Computed values

[HSE06] KICl4 (space group #140): calculated band-gap energy = 3.43 eV
[HSE06] NbSe2Cl2 (space group #12): calculated band-gap energy = 1.26 eV
[DD-r2SCANH with spin-orbit coupling] Cd3O(OH)4 (space group P-3m1): calculated band-gap energy = 3.65 eV
[HSE06] CdBeGeSe4 (space group #82): calculated band-gap energy = 2.75 eV